First-principles data

Calculations on Ni-site Ti at the (101) twin boundary in NiSi (MnP structure type) (X_Ni substitutional at the GB, distance to GB plane 1.0 Å, one X atom per 1.01 nm²) with r²SCAN (remark: not checked against measurements) yield a segregation energy E_seg (zero: solute substituting in bulk NiSi, negative: bound) of -1.22 eV.